Computed values

With PBE, we obtain for cubic ScTaFe₄ (space group F-43m) a ρ_calc of 9.14 g/cm³, an energy relative to competing phases of 16 meV per atom, an atomisation energy per atom of 5.55 eV/atom and a total density of states (TDOS) at E_F of 0.80 per eV per atom.